Calculated properties

| crystal | case | functional | remark | result |
|---|---|---|---|---|
| CH3N(CH3)CH(O)CHN(CH3)CH3* → CH3N(CH2)CHCH(O)N(CH3)CH3* + H* on Co(0001) | - | RPBE//rev-vdW-DF2 | not checked against measurements | ΔE_rxn (species adsorbed separately) 0.03 eV |
| cyclo[C(CH)CCCCH(O)]* → CHC(C)CH(O)CC* on Ir(100) | - | rev-vdW-DF2 | not checked against measurements | ΔE_rxn (species adsorbed separately) -0.21 eV |
| Rh(hfac)* + O* → Rh* + CF3C(O)2CHC(CF3)O* over Rh(100), hfac being hexafluoroacetylacetonate | hfac: hexafluoroacetylacetonate | RPBE//rev-vdW-DF2 | this method puts whole depositions too far uphill; a bond is so stretched that an adsorbate may be little more than its pieces | ΔE_rxn (species adsorbed separately) 0.52 eV |
| clean Si(001)-(2×1) under −1.5% biaxial strain | reaction Bi (adatom) + Si (top layer) → Bi (top layer) + Si (adatom) (an adatom's exchange into the top layer), in-plane supercell area 2.29 nm² | rev-vdW-DF2//r2SCAN+rVV10 | not checked against measurements | energy of the products relative to the reactants -0.13 eV |
| ZrO2 in non-crystalline form | reaction Zr-O + H2S → Zr-SH + H-O of one molecule with one Zr-O bond, one site picked for a low TS, d(Zr–O) = 2.23 Å, CN(attacked Zr) = 6 O, CN(leaving O) = 4 Zr, ∠Zr–O–Zr = 96°, 100°, 121° to the bond | r2SCAN on r2SCAN+rVV10 geometries | the same calculation in r2SCAN+rVV10 missed its lab check on reaction energies; a learned potential made the glass; other bonds change too; the search is unsure in glasses with a metal; the attacked bond doesn't fully break | energy of the product minus that of the free molecule plus the empty glass 0.82 eV |
| reaction H2* → 2 H* on Si-terminated PtSi(011) (axes b < a < c) precovered with 6.3 Cl per nm² | slab cell with a surface area of 1.58 nm² | r2SCAN+rVV10//rev-vdW-DF2 | not checked against measurements; the surface itself rearranges | ΔE_rxn (species adsorbed separately) -0.17 eV |
| elementary step CH3I* → CH3* + I* on the Al/Cu-terminated η2-CuAl(001) surface, with cell axes ordered b < c < a | - | r2SCAN+rVV10//rev-vdW-DF2 | not checked against measurements | ΔE_rxn (species adsorbed separately) -2.04 eV |
| HfF4(100) | ligand transfer F* + SiBr4 → Br* + SiFBr3, which hands Br to a top Hf atom (originally bonded to 6 F), 1.52 nm² cell | r2SCAN+rVV10 | not checked against measurements; the product has a lower form | ΔE_reaction, most strongly bound state found to noninteracting products 0.97 eV |
| the reaction Co(acac)3* + H* → Co(acac)2* + Hacac* on Al/Co-terminated CoAl(110) | Hacac: acetylacetone (enol), acac: acetylacetonate | r2SCAN+rVV10//rev-vdW-DF2 | this method puts whole depositions too far uphill; the energy of spin polarization is rev-vdW-DF2's; the program warned about an electronic state; the slab's lower magnetic state isn't used | ΔE_rxn (species adsorbed separately) -0.90 eV |
| the reaction C2H2* → 2 CH* on Si-terminated HfSi(210) (axes b < c < a) | - | RPBE//rev-vdW-DF2 | not checked against measurements | ΔE_rxn (species adsorbed separately) -0.01 eV |
| reaction Ru(Me-amd)2(CO)2* → Ru(CH3NC(CH3)NCH2)(Me-amd)(CO)2* + H* on Ru(0001) precovered with 12.6 Si per nm² | 1.59 nm² cell, Me-amd: N,N'-dimethylacetamidinate | rev-vdW-DF2 | this method puts whole depositions too far uphill; the surface itself rearranges; an adsorbed state may be short-lived; the layer rearranges into a higher form than its reference, and a lower one may exist; the layer has a lower arrangement that the search missed; the search may have missed a lower arrangement of the layer | ΔE_rxn (species adsorbed separately) -2.60 eV |
| (001)-(2×1) surface of Ge, clean away from the reaction site | reaction SiHCl2* → SiHCl* + Cl* (decomposition of an adsorbed fragment; the group's Cl moves to a surface Ge atom that is three or more bonds from its site, and its Si atom bonds to a surface Ge atom that is two bonds from its site) at the two atoms of one dimer (Ge-SiHCl2 and Ge-H), in-plane supercell area 2.56 nm² | r2SCAN+rVV10 | not checked against measurements; a state with two lone dangling bonds may have a lower, spin-polarized form; the reference surface relaxed to a lower form | energy of the products relative to the reactants 0.50 eV |
| amorphous La2Si2O7 | reaction La-O + H2S → La-SH + H-O of one molecule with one La-O bond, at one 2.64 Å bond picked for a low transition state and for a low product, with the attacked La bonded to 9 O, and the leaving O to 3 La at angles of 95° and 138° to the bond | rev-vdW-DF2 on r2SCAN+rVV10 geometries | the same calculation in r2SCAN+rVV10 missed its lab check on reaction energies; a learned potential made the glass; other bonds change too; the search is unsure in glasses with a metal; the attacked bond doesn't fully break | energy of the product minus that of the free molecule plus the empty glass -0.99 eV |
| the reaction Mo(acac)2* + O* → Mo(acac)* + CH3C(O)2CHC(CH3)O* on Mo(111) | acac: acetylacetonate | optB88-vdW//rev-vdW-DF2 | this method puts whole depositions too far uphill | ΔE_rxn (species adsorbed separately) 0.54 eV |
| H atom transfer from adsorbed CH3N(CH3)CH2CH2NCH2 to the Al-terminated Ni2Al3(10-11) surface, leaving CH3N(CH3)CH2CH2NCH* | - | optB88-vdW//rev-vdW-DF2 | not checked against measurements | ΔE_rxn (species adsorbed separately) -0.27 eV |
| dissociation of adsorbed CH3CHCHC(CH3)O into adsorbed CH3CCHC(CH3)O and H on the Co/Si-terminated CoSi2(110) surface | - | RPBE//rev-vdW-DF2 | not checked against measurements | ΔE_rxn (species adsorbed separately) 0.23 eV |
| the reaction W(C6H6)* + O* → W(cyclo[CCHCHCHCHCH])* + OH* on W(110) | - | RPBE//rev-vdW-DF2 | this method puts whole depositions too far uphill; an adsorbate's ring lies on the surface, and has nearly left its metal | ΔE_rxn (species adsorbed separately) 0.74 eV |
| GaF3(01-12) at its fivefold site | ligand transfer F* + AlCl3 → Cl* + AlFCl2, which hands Cl to a top Ga atom (originally bonded to 5 F), 2.01 nm² slab cell | HSE06-D3(BJ)//r2SCAN+rVV10 | not checked against measurements; the ligand ends on another atom | E_rxn, isolated reactants to isolated products -0.47 eV |
| Si(111) covered by 1 ML F (one per top Si atom) | etch step (*Si)3SiF + NF3(g) → (*Si)2SiF2 + *Si(NF2) (NF3 breaking the Si-Si back bond), 1.15 nm² slab cell | HSE06-D3(BJ)//r2SCAN+rVV10 with a ωB97M-V cluster correction | not checked against measurements; a ligand bridges two atoms, which the equation doesn't show; other bonds change too | ΔE_rxn (separated reactants → product) -0.85 eV |
| Nb(110) whose terrace holds 0.8 F atoms per nm² | etch step *NbF3 + *F → NbF4(g) (the Nb is an adatom, and takes F from the terrace), 1.23 nm² slab cell | RPBE//r2SCAN+rVV10 | not checked against measurements | reaction energy with the products still adsorbed -0.17 eV |
| MgAl2O4 in non-crystalline form | reaction Al-O + HF → Al-F + H-O of one molecule with one Al-O bond, attack at Al 4-fold coordinated by O, leaving O linked to 2 Al and 1 Mg at 96° and 132° to the reacting bond, one 1.75 Å bond chosen for low product energy | rev-vdW-DF2 on r2SCAN+rVV10 geometries | the same calculation in r2SCAN+rVV10 missed its lab check on reaction energies; a learned potential made the glass; other bonds change too; the search is unsure in glasses with a metal; the molecule falls apart with no barrier; the attacked bond doesn't fully break; includes a lasting rearrangement of the glass | energy of the product minus that of the free molecule plus the empty glass -1.87 eV |
| TeO2 in non-crystalline form | reaction Te-O + HF → Te-F + H-O of one molecule with one Te-O bond, lowest value found among bonds of this type | r2SCAN on r2SCAN+rVV10 geometries | the same calculation in r2SCAN+rVV10 missed its lab check on reaction energies; a learned potential made the glass; the attacked bond doesn't fully break | energy of the product minus that of the free molecule plus the empty glass -1.01 eV |
| clean SrO-terminated (001) surface of tetragonal SrTiO3 | etch step SOCl2(g) → Cl (on 4 Sr) + SOCl (on 1 O and 3 Sr), with the surface's Ti-O, Sr-O, Sr-O and Sr-O parted (SOCl2 breaking its S-Cl bond), 1.21 nm² slab cell | RPBE//r2SCAN+rVV10 | not checked against measurements | ΔE_rxn (separated reactants → product) -4.14 eV |
| amorphous Si40C44H60 (SiC:H, [H] = 42 at.%) | reaction Si-H + H2S → Si-SH + H2 of one molecule with one Si-H bond, representative Si–H bond (1.48 Å) at an Si with 1 H, 1 C and 2 Si neighbours, the leaving H having 1 Si neighbours | r2SCAN on r2SCAN+rVV10 geometries | the same calculation in r2SCAN+rVV10 missed its lab check on reaction energies; the glass is a bond-switching model | reaction energy (relative to the gas-phase molecule and pristine glass, by-product in the gas phase, negative if exothermic) 0.64 eV |